formula & case & method & remark & change in oxygen K-edge X-ray absorption onset energy from that of the same atom without the defect [eV] & ΔE_centroid (O K-edge XAS, relative to the same atom without the defect) [eV] \\
\hline
low-density amorphous InGaZnO4 (4.75 g/cm³) & O atom (neighbours Ga at 1.81 Å (which has 3 O), Ga at 1.91 Å (4 O), In at 2.22 Å (5 O); 3.14 Å from the defect) at an O vacancy (charge +2; the missing O was bonded to 1 In and 1 Ga; nearest metals In at 2.4 Å, Ga at 2.5 Å, In at 3.0 Å, Ga at 3.3 Å and Zn at 3.3 Å) & LAK with a full core hole on r2SCAN geometries & such values missed their lab check; a learned potential made the glass; includes a lasting rearrangement of the glass & -0.41 & -0.09 \\